Task: estimate the r2SCAN+rVV10 result for Fr₂TiS₃ (space group Cmcm, no. 63).
Answer: average net Bader charge per Fr atom 0.82 e, average net Bader charge per Ti atom 1.83 e and average net Bader charge per S atom -1.15 e

Task: estimate the DFT (r2SCAN) result for HfTiAg2 (space group P4mm).
Answer: Bader volume averaged over Hf sites 19.0 Å^3, Bader volume averaged over Ti sites 13.3 Å^3 and Bader volume averaged over Ag sites 20.2 Å^3

Task: estimate the DFT (r2SCAN) result for Al2TeO6 (space group P321).
Answer: first-order pressure coefficient of the electronic gap 41.3 meV/GPa, theoretical dE_g/d ln V -8.67 eV, theoretical dE_g^dir/d ln V -7.93 eV and incompressibility K 210 GPa

Task: estimate the DFT (r2SCAN) result for cubic NaTaO3 (space group Pm-3m).
Answer: electron effective mass for density of states calculations 2.1 m_e, conduction band effective density of states Nc at 300 K 7.7e+19 per cm³, energy distance from the lowest conduction band to the next 0.00 eV, effective hole mass 1.9 m_e, density of states effective mass of holes 9.2 m_e and Nv at 300 K 7e+20 per cm³